DFT results

With r²SCAN+rVV10, we obtain for the (01-12) facet of La4Ir9B2 (P-3m1, trigonal) a surface energy of 2.2 J/m².
With r2SCAN, we obtain for the (100) surface of KMgBi (Pnma) a surface energy of 0.4 J/m².
Calculations on the (102) facet of CuCd2GaTe4 (I-42m, tetragonal) with r²SCAN+rVV10 yield a surface energy of 0.4 J/m².
With r2SCAN, we obtain for the (011) facet of BiSbO3 (Pna2_1, orthorhombic) a surface energy of 0.2 J/m².
Calculations on the (010) facet of MgZr2N3 (Pnma, orthorhombic) with r2SCAN yield a surface energy of 1.4 J/m².
Calculations on the (10-17) surface of KLa4Te5 (R-3m) with r²SCAN+rVV10 yield a surface energy of 0.6 J/m².
Calculations on the (112) facet of VNi12AuZn2 (I4/mmm, tetragonal) with r2SCAN yield a surface energy of 2.2 J/m².
Calculations on the (0001) facet of Zr4C2PCl2 (P6_3/mmc, hexagonal) with r2SCAN yield a surface energy of 0.0 J/m².
With r²SCAN+rVV10, we obtain for the (120) facet of CdBe3Se4 (Pna2_1, orthorhombic) a surface energy of 0.6 J/m².
With r2SCAN, we obtain for the (101) facet of PtZn3 (Pmmn, orthorhombic) a surface energy of 1.0 J/m².
Calculations on the (100) facet of SrSc2O4 (Pnma, orthorhombic) with r2SCAN yield a surface energy of 1.2 J/m².
Calculations on the (110) surface of MoB (I41/amd) with r2SCAN yield a surface energy of 2.8 J/m².
Calculations on the (211) surface of Hf3Ni3Sb4 (I-43d) (no spin) with r2SCAN (remark: may be polar) yield a surface energy of 1.4 J/m².
Calculations on the (121) surface of Na5In2Ga3O10 (I-4) with r²SCAN+rVV10 (remark: may be polar) yield a surface energy of 1.3 J/m².
With r²SCAN+rVV10, we obtain for the (211) surface of Ba5Ga2 (Ibam) a surface energy of 0.4 J/m².
With r2SCAN, we obtain for the (001) surface of V3W13SnBi (I4mm) a surface energy of 0.2 J/m².